First-principles data

DFT (r2SCAN) run on Hf6NiAs2 (space group P-62m, no. 189) finished: density of states at the Fermi energy = 0.58 per eV per atom